Calculated properties

* In$_2$ClI (Amm2): rVV10 orientationally averaged effective hole mass (harmonic average) 0.343 m₀